crystal & case & theory & remark & result \\
\hline
wurtzite GaN with 8.33% Li and 8.33% Ta on the cation sublattice & stress-free, single Ga40Li4Ta4N48 special quasirandom structure, lowest-barrier path found without constraints for polarization reversal in 48 formula units & HSE06 on r2SCAN+rVV10 geometries & not checked against measurements & energy barrier for polarization reversal 75.3 meV per formula unit \\
wurtzite GaN with Li on 12.5% of the cation sites and P on 12.5% of the cation sites & stress-free, one quasi-random Ga36Li6P6N48 cell, uniform polarization reversal through the layered hexagonal structure & r2SCAN+rVV10 & not checked against measurements & energy barrier for polarization reversal 357.7 meV per formula unit; energy difference between the reversed and initial states at fixed dopant positions 41.3 meV per formula unit \\
wurtzite GaN with 16.7% Sr and 16.7% Sn on the cation sublattice & stress-free, single Ga32Sr8Sn8N48 special quasirandom structure, lowest-barrier path found without constraints for polarization reversal in 48 formula units & HSE06 on r2SCAN+rVV10 geometries & not checked against measurements & energy barrier for polarization reversal 62.9 meV per formula unit \\
vacancy-compensated Y-doped Pca2₁ HfO2, Y on 12.5% of cation sites and vacancies on 3.12% of O sites & (001) film, +2% biaxial strain, one Hf28Y4O62 SQS, lowest-barrier unconstrained switching path found, 32 f.u. & HSE06 on r2SCAN+rVV10 geometries & not checked against measurements & energy barrier for polarization reversal 32.7 meV per formula unit \\
polar orthorhombic (Pca21) HfO2 with Al on 6.25% of the cation sites and Nb on 6.25% of the cation sites & biaxially strained (0%) (001) film, single Hf28Al2Nb2O64 SQS, coherent polarization reversal, O-crossing path through Pbcm (cation planes traversed) & HSE06 on r2SCAN+rVV10 geometries & not checked against measurements & energy barrier for polarization reversal 189.0 meV per formula unit \\
wurtzite AlN with 8.33% Zn and 8.33% Zr on the cation sublattice & (0001) film, +3% biaxial strain, Al40Zn4Zr4N48 SQS cell, homogeneous polarization switching via the h-BN-like structure & r2SCAN+rVV10 & not checked against measurements & energy barrier for polarization reversal 172.6 meV per formula unit; energy difference between the reversed and initial states at fixed dopant positions -2.3 meV per formula unit; Ps along c (ΔP/2) 109.7 μC/cm2 \\
wurtzite GaN with 8.33% Zn and 8.33% Hf on the cation sublattice & (0001) film, +2% biaxial strain, one Ga40Zn4Hf4N48 SQS, lowest-barrier unconstrained switching path found, 48 f.u. & r2SCAN & not checked against measurements; a harder search found a lower structure & energy barrier for polarization reversal 94.5 meV per formula unit \\
wurtzite AlN doped with 33.3% Y on the cation sites & (0001) film, -3% biaxial strain, one Al32Y16N48 SQS, lowest-barrier unconstrained switching path found, 48 f.u. & HSE06 on r2SCAN+rVV10 geometries & not checked against measurements; the path passes a structure below both polar states & energy barrier for polarization reversal 11.1 meV per formula unit \\
wurtzite GaN with 8.33% Mg and 8.33% Hf on the cation sublattice & (0001) film, 0% biaxial strain, Ga40Mg4Hf4N48 SQS cell, homogeneous polarization switching via the h-BN-like structure & PBEsol & not checked against measurements & energy barrier for polarization reversal 417.7 meV per formula unit; energy difference between the reversed and initial states at fixed dopant positions 3.2 meV per formula unit; Ps along c (ΔP/2) 126.4 μC/cm2 \\
polar orthorhombic (Pca21) HfO2 with Y on 3.12% of the cation sites and P on 3.12% of the cation sites & 0 GPa, one Hf30YPO64 quasirandom supercell, spatially uniform +P to −P switching, tetragonal pathway & PBEsol & not checked against measurements; probably an upper bound & energy barrier for polarization reversal 26.7 meV per formula unit \\
vacancy-compensated Y-doped Pca2₁ HfO2, Y on 6.25% of cation sites and vacancies on 1.56% of O sites & (111) film with εxx = εyy = -1% in the film plane, one Hf30Y2O63 SQS supercell, all polar units switched together via the tetragonal phase & PBEsol & not checked against measurements & energy barrier for polarization reversal 62.0 meV per formula unit; energy difference between the reversed and initial states at fixed dopant positions 17.3 meV per formula unit; Ps along c (ΔP/2) 51.3 μC/cm2 \\
polar orthorhombic (Pca21) ZrO2 with Zn on 3.12% of the cation sites and W on 3.12% of the cation sites & stress-free, one quasi-random Zr30ZnWO64 cell, lowest unconstrained path found for polarization reversal in 32 formula units & r2SCAN & not checked against measurements & energy barrier for polarization reversal 15.6 meV per formula unit \\
Y,Gd-codoped polar orthorhombic (Pca2_1) HfO2 with Y on 6.25% and Gd on 6.25% of the cation sites and compensating vacancies on 3.12% of the O sites & stress-free cell, one SQS of composition Hf28Y2Gd2O62, uniform +P to -P reversal, polar ↔ spacer layers & r2SCAN & not checked against measurements & energy barrier for polarization reversal 47.8 meV per formula unit; energy difference between the reversed and initial states at fixed dopant positions 38.6 meV per formula unit; Ps along c (ΔP/2) 41.3 μC/cm2 \\
wurtzite GaN with 16.7% Mg and 16.7% Zr on the cation sublattice & (0001) film, +2% biaxial strain, one Ga32Mg8Zr8N48 SQS, lowest-barrier unconstrained switching path found, 48 f.u. & r2SCAN & not checked against measurements & energy barrier for polarization reversal 74.8 meV per formula unit \\
vacancy-compensated Na-doped Pca2₁ HfO2, Na on 6.25% of cation sites and vacancies on 4.69% of O sites & zero stress, one Hf30Na2O61 SQS supercell, coherent switching, oxygen moving across the cation planes, Pbcm pathway & HSE06 on r2SCAN+rVV10 geometries & not checked against measurements & energy barrier for polarization reversal 199.8 meV per formula unit \\
polar orthorhombic (Pca21) Hf0.5Zr0.5O2 with Ge on 6.25% of the cation sites and Ce on 6.25% of the cation sites & stress-free, one quasi-random Hf14Zr14Ge2Ce2O64 cell, uniform polarization reversal with the polar and spacer layers swapping roles & r2SCAN & not checked against measurements; another path to the same state is lower & energy barrier for polarization reversal 31.2 meV per formula unit \\